First-principles data

compound  case  theory  remark  result
three-coordinated Si defect (2 × Si, 1 × O neighbors) near the interface of Si(001) with HfSiO4  0.6 Å into the Si from interface 2, the lower (001) face of Si against HfSiO4, total charge +1, reaction: Si-H + H on an anion → bare Si + H2  DFT (r2SCAN)  one path at one site in one model; the reactants have a lower arrangement; the same calculation in HSE06 missed its lab check  barrier for the forward reaction 0.67 eV; energy of reaction (final minus initial state) 0.49 eV
O-vacancy defect near the interface of an amorphous HfO2 film on amorphous Al2O3  1.9 Å into the amorphous HfO2 from interface 1, total charge +2, reaction: H in the O vacancy + H on a nearby anion → the vacancy + H2  DFT (r2SCAN)  one path at one site in one model; the reactants have a lower arrangement; not checked against measurements  barrier for the forward reaction 0.60 eV; energy of reaction (final minus initial state) -1.81 eV
Si_3≡C• defect near the interface of SiO2 on the polar faces of 4H-SiC  0.8 Å into the 4H-SiC from interface 2, the C face, (000-1), of 4H-SiC against SiO2, total charge 0, reaction: C• + HF → C-F + H  RPBE  one path at one site in one model; not checked against measurements  barrier for the forward reaction 2.56 eV; energy of the transition state relative to the final state 0.75 eV; energy of reaction (final minus initial state) 1.81 eV
SiO2 on Si0.75Ge0.25(001) strained to Si  Si dangling bond (backed by two Si and one Ge, a centre of the Pb family) near the interface, 0.9 Å into the Si0.75Ge0.25 from interface 1, total charge +1, reaction: Si-H + H in a bond of the channel → bare Si + H2  DFT (r2SCAN)  one path at one site in one model; the reactants have a lower arrangement; a lower spin state wasn't relaxed; the same calculation in HSE06 missed its lab check  barrier for the forward reaction 0.90 eV; energy of reaction (final minus initial state) 0.12 eV
Ge dangling bond backed by two Si and one Ge near the interface of SiO2 on relaxed Si0.5Ge0.5(001)  1.4 Å into the Si0.5Ge0.5 from interface 1, total charge 0, reaction: Ge-H → bare Ge + H in a nearby bond  RPBE  one path at one site in one model; the same calculation in HSE06 missed its lab check  barrier for the forward reaction 1.90 eV; energy of the transition state relative to the final state 0.42 eV; energy of reaction (final minus initial state) 1.48 eV
a regular O atom near the interface of amorphous SiO2 on amorphous InGaZnO4 (model 2)  0.5 Å into the amorphous InGaZnO4 from interface 1, total charge +1, reaction: O-H → H on another O, sought towards the channel's middle  hybrid DFT (HSE06)  one path at one site in one model; an end point may not be fully relaxed; may include a change elsewhere in the stack; the path dips below its start; not checked against measurements  barrier for the forward reaction 0.52 eV; energy of reaction (final minus initial state) 0.06 eV
three-coordinated Si defect (2 × Si, 1 × O neighbors) near the interface of Si(001) with SiO2  1.2 Å into the Si from interface 1, total charge -1, reaction: Si-H → bare Si + H in a nearby bond  DFT (r2SCAN)  one path at one site in one model; a carrier stays in the bands, so the reacting atoms have another charge; the same calculation in HSE06 missed its lab check  barrier for the forward reaction 2.85 eV; energy of the transition state relative to the final state 0.53 eV; energy of reaction (final minus initial state) 2.32 eV
host O atom near the interface of a-HfO2 on a-InGaZnO4  0.1 Å into the amorphous InGaZnO4 from interface 2, total charge +1, reaction: O-H → H on another O, sought towards the channel's middle  hybrid DFT (HSE06)  one path at one site in one model; not checked against measurements  barrier for the forward reaction 0.93 eV; energy of the transition state relative to the final state 0.97 eV; energy of reaction (final minus initial state) -0.04 eV
three-coordinated Ge defect (2 × Ge, 1 × O neighbors) near the interface of Ge(001) with Al2O3  0.3 Å into the Ge from interface 2, the lower (001) face of Ge against Al2O3, total charge +1, reaction: Ge-H + H on an anion → bare Ge + H2  HISS  one path at one site in one model; not checked against measurements  barrier for the forward reaction 1.54 eV
Si DB backed by three N atoms near the interface of Si3N4 with the polar faces of GaN  1.0 Å into the amorphous Si3N4 from interface 2, the N face, (000-1), of GaN against Si3N4, total charge 0, reaction: Si-H + NH3 → Si-NH2 + H2  DFT (r2SCAN)  one path at one site in one model; not checked against measurements  barrier for the forward reaction 2.03 eV; energy of the transition state relative to the final state 1.19 eV; energy of reaction (final minus initial state) 0.84 eV
In DB (neighbors: 2 As, 1 O) near the HfO2/InAs(001) interface (In-terminated InAs)  0.3 Å into the InAs from interface 1, the upper cation-terminated (001) face of InAs against HfO2, total charge 0, reaction: In• + HF → In-F + H  DFT (r2SCAN)  one path at one site in one model; the released atom ends up bonded, not free; not checked against measurements  barrier for the forward reaction 0.40 eV; energy of the transition state relative to the final state 0.80 eV; energy of reaction (final minus initial state) -0.40 eV
an O vacancy near the interface of monoclinic HfO2(001) on amorphous SiO2  2.2 Å into the amorphous SiO2 from interface 1, total charge 0, reaction: among the atoms of Si-Si + a free H atom, a step that breaks Si-Si and Si-O and forms Si-H  r2SCAN+rVV10  one path at one site in one model; a more direct path may be much lower; the start is hardly a minimum; not checked against measurements  barrier for the forward reaction 0.03 eV
normal Si-Si bond near the interface between Si(001) and Si4O5N2  0.1 Å into the amorphous Si4O5N2 from interface 2, total charge 0, reaction: among the atoms of Si-Si + H2O, a step that breaks Si-Si and O-H and forms Si-H, Si-O and Si-H  DFT (r2SCAN)  one path at one site in one model; a more direct path may be much lower; not checked against measurements  barrier for the forward reaction 2.04 eV; energy of the transition state relative to the final state 0.66 eV
a regular O atom near the interface of amorphous Al2O3 on amorphous InGa3Zn2O8  5.2 Å into the amorphous Al2O3 from interface 1, total charge +1, reaction: O-H → H on another O, sought towards the channel's middle  hybrid DFT (HSE06)  one path at one site in one model; the reactants have a lower arrangement; not checked against measurements  barrier for the forward reaction 0.52 eV; energy of reaction (final minus initial state) -0.55 eV
a Si dangling bond (backed by two Ge and one O) near the interface of HfO2/SiO2 on Si0.75Ge0.25(001) strained to Si  0.4 Å into the Si0.75Ge0.25 from interface 4, the lower (001) face of Si0.75Ge0.25 against SiO2, total charge 0, reaction: among the atoms of Si• + H2S, a step that breaks Hf-S and forms Si-S and Hf-H  RPBE  one path at one site in one model; a more direct path may be much lower; not checked against measurements  barrier for the forward reaction 0.48 eV; energy of the transition state relative to the final state 0.15 eV
arsenic dangling bond backed by two gallium atoms in the vicinity of the interface of Al2O3 with arsenic-terminated GaAs(001)  0.7 Å into the GaAs from interface 1, the upper As-terminated (001) face of GaAs against Al2O3, total charge 0, reaction: As-H → bare As + H in a nearby bond  HISS  one path at one site in one model; the bonds that change differ from those named; not checked against measurements  barrier for the forward reaction 1.84 eV; energy of the transition state relative to the final state 0.71 eV; energy of reaction (final minus initial state) 1.13 eV
O vacancy close to the o-Hf0.5Zr0.5O2(100)/a-SiO2 heterointerface  5.0 Å into the amorphous SiO2 from interface 1, total charge 0, reaction: Si-Si + a free H atom → Si• + H-Si, or a bridge of H  hybrid DFT (HSE06)  one path at one site in one model; may include a change elsewhere in the stack; not checked against measurements  barrier for the forward reaction 0.05 eV; energy of the transition state relative to the final state 1.41 eV; energy of reaction (final minus initial state) -1.36 eV
normal As-As bond close to the interface between Al2O3 and the As-terminated In0.5Ga0.5As(001) surface  1.2 Å into the In0.5Ga0.5As from interface 2, the lower As-terminated (001) face of In0.5Ga0.5As against Al2O3, total charge 0, reaction: As-As + H2 → As-H + H-As  RPBE  one path at one site in one model; a higher saddle may be missing; more than one step, with one saddle converged; not checked against measurements  barrier for the forward reaction 1.20 eV; energy of the transition state relative to the final state 0.99 eV
N dangling bond (backed by two Si) near the interface of Si3N4 on Si(001)  1.6 Å into the amorphous Si3N4 from interface 1, total charge 0, reaction: N• + H2 → N-H + H  r2SCAN+rVV10  one path at one site in one model; the bonds that change differ from those named; not checked against measurements  barrier for the forward reaction 1.25 eV; energy of the transition state relative to the final state 0.81 eV; energy of reaction (final minus initial state) 0.44 eV
regular Ga-O bonding site near the all-amorphous interface of HfO2 on InGa3Zn2O8  2.2 Å into the amorphous InGa3Zn2O8 from interface 1, total charge 0, reaction: Ga-O + H2O → Ga-OH + H-O  hybrid DFT (HSE06)  one path at one site in one model; an end point may not be fully relaxed; may include a change elsewhere in the stack; not checked against measurements  barrier for the forward reaction 0.55 eV; energy of the transition state relative to the final state 0.51 eV; energy of reaction (final minus initial state) 0.04 eV
a regular O atom near the interface of amorphous HfO2 on amorphous In3GaZn2O8  1.1 Å into the amorphous HfO2 from interface 1, total charge +1, reaction: O-H → H on another O, sought towards the channel's middle  HISS  one path at one site in one model; not checked against measurements  barrier for the forward reaction 1.22 eV; energy of the transition state relative to the final state 0.52 eV; energy of reaction (final minus initial state) 0.70 eV
Ge dangling bond backed by two Si and one Ge near the interface of SiO2 on relaxed Si0.25Ge0.75(001)  1.4 Å into the Si0.25Ge0.75 from interface 1, total charge 0, reaction: Ge• + H2 → Ge-H + H  LC-ωPBE  one path at one site in one model; the released atom ends up bonded, not free; the same calculation in HSE06 missed its lab check  barrier for the forward reaction 1.29 eV
O-vacancy defect near the interface of an amorphous HfO2 film on amorphous InGaZn4O7  1.0 Å into the amorphous HfO2 from interface 1, total charge 0, reaction: the O vacancy + H2 → 2 H on its cations  HISS  one path at one site in one model; not checked against measurements  barrier for the forward reaction 0.20 eV; energy of the transition state relative to the final state 1.93 eV; energy of reaction (final minus initial state) -1.73 eV
O-vacancy defect near the interface of an amorphous Al2O3 film on amorphous In3GaZn2O8  5.1 Å into the amorphous Al2O3 from interface 2, total charge +2, reaction: H in the O vacancy + H on a nearby anion → the vacancy + H2  DFT (r2SCAN)  one path at one site in one model; the H2 is bound to the site; an end point may not be fully relaxed; not checked against measurements  barrier for the forward reaction 0.93 eV; energy of the transition state relative to the final state 0.06 eV; energy of reaction (final minus initial state) 0.87 eV